DFT results

1. bixbyite indium sesquioxide, interstitial nitrogen atom, charge +3, no free-carrier scattering: PBEsol (partly with r2SCAN force constants) + T-matrix and Boltzmann transport (remark: the same calculation in r2SCAN missed its lab check on dopants that give free carriers; the defect's scattering is probably a little low; rough, as it's largely extrapolated to long waves; rough, as an atom is too loosely held to be harmonic) lattice thermal conductivity at 300 K (1e21 defects/cm³) 4.35 W/(m K)
2. 4H-SiC in P63mc, Mg on Si's site next to Ti on Si's site, on the hexagonal site of Si and the quasi-cubic site of Si, net spin 3 μB at charge +1 and 2 μB at charge 0: HISS (remark: the spin is unsure; the pair isn't bound at some charges; this method missed its lab check) transition level above valence band (+1/0) 0.39 eV, transition level below conduction band (+1/0) 3.29 eV
3. amorphous-phase HfAl2O5, one Ne atom: r2SCAN+rVV10 (remark: not checked against measurements; a learned potential made the glass) solution energy at the lowest site (from the free gas, negative if bound, median over 5 cells) 0.48 eV, solution energy at the lowest site with zero-point energy (from the free gas, negative if bound, median over 5 cells) 0.52 eV
4. Ru in P63/mmc, Cl-Cl pair (Cl off-centre on a vacant Ru site), 96-site supercell, 2.75 Å apart, on lattice sites 2.65 Å apart, sharing no host neighbours, each Cl beside 4 Ru: r2SCAN change in the relaxation volume on pairing -1.0 Å³, largest displacement of a host atom 0.09 Å, Bader charge of Cl -0.50 e, shortest Cl-Ru distance (the lower of its 2 distinct values) 2.28 Å, shortest Cl-Ru distance (the higher of its 2 distinct values) 2.38 Å, displacement of Cl off the lattice site (the lower of its 2 distinct values) 0.59 Å